First-principles data

We ran HISS on O interstitial near the amorphous HfO2/amorphous InGa3Zn2O8 interface (1.0 Å into amorphous InGa3Zn2O8 from interface 2, bonded to 1 Hf + 1 In + 2 O at charge +2 and to 2 Hf + 1 In at charge -2) (remark: one site in one model; shallow levels aren't counted; the defect moves or rebonds away from this site) and found that its equilibrium trap charge state with EF at Ev of a-InGa3Zn2O8 is 2 e and its equilibrium charge state at EF = EC in a-InGa3Zn2O8 is -2 e.